Calculations on an O atom (bonded to 2 In, 1 Ga and 1 Zn; 2.73 Å from the defect) at an O vacancy holding one H (charge -1; as H on metal; the missing O was bonded to 1 In and 2 Zn; nearest metals Zn at 1.9 Å, In at 2.2 Å, Zn at 2.4 Å, Ga at 3.0 Å and Zn at 3.5 Å) in glassy InGaZnO4 with r²SCAN (remark: not checked against measurements; a learned potential made the glass; metals trap two of the electrons, and in HSE06 such forms are almost never as stable as charge +1; without the cell's charged background, about 0.2 eV higher per unit of positive charge; with the core hole its sign may differ) yield an initial-state O 1s core-level shift (CLS) from the mean O binding energy in the defect-free film of 0.54 eV and an initial-state oxygen 1s core-electron binding energy minus that of the same atom without the defect of 0.14 eV.
Calculations on an O atom (bonded to 2 In and 1 Ga; 2.47 Å from the defect) at interstitial H (charge -1; as H on metal; nearest metals Ga at 1.7 Å, In at 1.7 Å, Ga at 2.6 Å, In at 2.9 Å and In at 3.4 Å) in amorphous In-Ga oxide (In:Ga = 3:1) with r²SCAN (remark: not checked against measurements; a learned potential made the glass; usually not the lowest form at this charge; includes a lasting rearrangement of the glass; without the cell's charged background, about 0.2 eV higher per unit of positive charge; with the core hole its sign may differ) yield an initial-state O 1s core-level shift (CLS) from the mean O binding energy in the defect-free film of 0.10 eV and an initial-state oxygen 1s core-electron binding energy minus that of the same atom without the defect of -0.24 eV.
Calculations on an O atom (bonded to 4 In; 3.44 Å from the defect) at interstitial H (charge -1; as a hydroxyl; nearest metals In at 2.4 Å, In at 2.5 Å, In at 2.6 Å, In at 2.8 Å and In at 3.1 Å) in amorphous In2O3 with r²SCAN (remark: not checked against measurements; a learned potential made the glass; the structure isn't a minimum in HSE06; metals trap two of the electrons, and in HSE06 such forms are almost never as stable as charge +1; includes a lasting rearrangement of the glass; without the cell's charged background, about 0.2 eV higher per unit of positive charge; with the core hole its sign may differ) yield an initial-state O 1s core-level shift (CLS) from the mean O binding energy in the defect-free film of -0.13 eV and an initial-state oxygen 1s core-electron binding energy minus that of the same atom without the defect of -0.14 eV.
With r²SCAN, we obtain for an O atom (neighbours Ga at 1.87 Å (which has 4 O), In at 2.21 Å (5 O), In at 2.34 Å (5 O), In at 2.52 Å (6 O); 2.53 Å from the defect) at an O vacancy holding one H (charge +1; as H on metal; the missing O was bonded to 2 In, 1 Ga and 1 Zn; nearest metals Zn at 2.0 Å, In at 2.1 Å, Ga at 2.3 Å, In at 2.5 Å and Zn at 3.2 Å) in amorphous In-Ga-Zn-O (In:Ga:Zn = 3:1:2) (remark: not checked against measurements; a learned potential made the glass; without the cell's charged background, about 0.2 eV higher per unit of positive charge; with the core hole its sign may differ) an initial-state O 1s core-level shift (CLS) from the mean O binding energy in the defect-free film of 0.53 eV and an initial-state oxygen 1s core-electron binding energy minus that of the same atom without the defect of 0.57 eV.
With r²SCAN, we obtain for an O atom (bonded to 1 In and 3 Zn; 3.24 Å from the defect) at interstitial H (charge +1; as a hydroxyl; nearest metals Zn at 2.4 Å, Zn at 2.5 Å, Zn at 2.5 Å, Zn at 2.5 Å and In at 2.6 Å) in amorphous InZnO_x (In/Zn = 1/3) (remark: not checked against measurements; a learned potential made the glass; without the cell's charged background, about 0.2 eV higher per unit of positive charge; with the core hole its sign may differ) an initial-state O 1s core-level shift (CLS) from the mean O binding energy in the defect-free film of 0.42 eV and an initial-state oxygen 1s core-electron binding energy minus that of the same atom without the defect of 0.01 eV.
With r²SCAN, we obtain for an O atom (bonded to 4 Ga; to 3 Ga without the defect; 3.77 Å from the defect) at an O vacancy holding one H (charge -1; as H on metal; the missing O was bonded to 3 Ga; nearest metals Ga at 1.7 Å, Ga at 1.9 Å, Ga at 2.2 Å, Ga at 2.7 Å and Ga at 3.2 Å) in glassy Ga2O3 (remark: not checked against measurements; a learned potential made the glass; metals trap two of the electrons, and in HSE06 such forms are almost never as stable as charge +1; without the cell's charged background, about 0.2 eV higher per unit of positive charge; with the core hole its sign may differ) an initial-state O 1s core-level shift (CLS) from the mean O binding energy in the defect-free film of -0.11 eV and an initial-state oxygen 1s core-electron binding energy minus that of the same atom without the defect of 0.06 eV.
Calculations on an O atom (of a hydroxyl; neighbours Ga at 2.00 Å (which has 5 O), In at 2.22 Å (6 O), In at 2.26 Å (5 O); H at 0.983 Å; 0.98 Å from the defect) at interstitial H (charge -1; as a hydroxyl; nearest metals Ga at 2.3 Å, In at 2.4 Å, Zn at 2.7 Å, In at 2.7 Å and Zn at 2.8 Å) in amorphous In-Ga-Zn-O (In:Ga:Zn = 2:1:2) with r²SCAN (remark: not checked against measurements; a learned potential made the glass; it may ionize in a larger cell; metals trap two of the electrons, and in HSE06 such forms are almost never as stable as charge +1; without the cell's charged background, about 0.2 eV higher per unit of positive charge; with the core hole its sign may differ) yield an initial-state O 1s core-level shift (CLS) from the mean O binding energy in the defect-free film of 1.08 eV and an initial-state oxygen 1s core-electron binding energy minus that of the same atom without the defect of 1.53 eV.
With r²SCAN, we obtain for an O atom (of a hydroxyl; neighbours Zn at 1.94 Å (which has 4 O), Zn at 1.98 Å (4 O), Zn at 2.16 Å (4 O); H at 0.998 Å; 1.0 Å from the defect) at interstitial H (charge +1; as a hydroxyl; nearest metals Zn at 2.2 Å, Zn at 2.4 Å, Ga at 2.4 Å, Zn at 2.5 Å and Zn at 2.5 Å) in amorphous In-Ga-Zn-O (In:Ga:Zn = 1:3:2) (remark: not checked against measurements; a learned potential made the glass; without the cell's charged background, about 0.2 eV higher per unit of positive charge; with the core hole its sign may differ) an initial-state O 1s core-level shift (CLS) from the mean O binding energy in the defect-free film of 0.69 eV and an initial-state oxygen 1s core-electron binding energy minus that of the same atom without the defect of 1.12 eV.
With r²SCAN, we obtain for an O atom (bonded to 2 In and 2 Zn; 2.63 Å from the defect) at an O vacancy (charge 0; the missing O was bonded to 4 In; nearest metals In at 1.7 Å, In at 1.9 Å, In at 2.1 Å, In at 2.6 Å and Zn at 3.2 Å) in amorphous In-Ga-Zn oxide (In:Ga:Zn = 5:1:3) (remark: not checked against measurements; a learned potential made the glass; it may ionize in a larger cell; with the core hole its sign may differ) an initial-state O 1s core-level shift (CLS) from the mean O binding energy in the defect-free film of 0.31 eV and an initial-state oxygen 1s core-electron binding energy minus that of the same atom without the defect of 0.32 eV.
Calculations on an O atom (bonded to 4 In; 2.69 Å from the defect) at an O vacancy (charge 0; the missing O was bonded to 2 In and 1 Zn; nearest metals In at 1.7 Å, Zn at 1.8 Å, In at 1.9 Å, In at 3.3 Å and Zn at 3.3 Å) in amorphous In-Ga-Zn-O (In:Ga:Zn = 3:1:1) with r²SCAN (remark: not checked against measurements; a learned potential made the glass; it may ionize in a larger cell; includes a lasting rearrangement of the glass; with the core hole its sign may differ) yield an initial-state O 1s core-level shift (CLS) from the mean O binding energy in the defect-free film of 0.34 eV and an initial-state oxygen 1s core-electron binding energy minus that of the same atom without the defect of 0.14 eV.
With r²SCAN, we obtain for an O atom (bonded to 1 In and 3 Zn; 2.62 Å from the defect) at an O vacancy holding one H (charge +1; as H on metal; the missing O was bonded to 1 In and 3 Zn; nearest metals Zn at 1.6 Å, Zn at 2.3 Å, In at 2.3 Å, Zn at 2.9 Å and Zn at 3.6 Å) in amorphous InZnO_x (In/Zn = 1/2) (remark: not checked against measurements; a learned potential made the glass; includes a lasting rearrangement of the glass; without the cell's charged background, about 0.2 eV higher per unit of positive charge; with the core hole its sign may differ) an initial-state O 1s core-level shift (CLS) from the mean O binding energy in the defect-free film of -0.10 eV and an initial-state oxygen 1s core-electron binding energy minus that of the same atom without the defect of -0.17 eV.
Calculations on an O atom (bonded to 2 In and 1 Ga; 3.88 Å from the defect) at interstitial H (charge +1; as a hydroxyl; nearest metals Ga at 2.3 Å, Ga at 2.5 Å, Ga at 2.6 Å, In at 2.7 Å and In at 3.5 Å) in amorphous In-Ga-Zn-O (In:Ga:Zn = 2:2:1) with r²SCAN (remark: not checked against measurements; a learned potential made the glass; includes a lasting rearrangement of the glass; without the cell's charged background, about 0.2 eV higher per unit of positive charge; with the core hole its sign may differ) yield an initial-state O 1s core-level shift (CLS) from the mean O binding energy in the defect-free film of -0.17 eV and an initial-state oxygen 1s core-electron binding energy minus that of the same atom without the defect of 0.17 eV.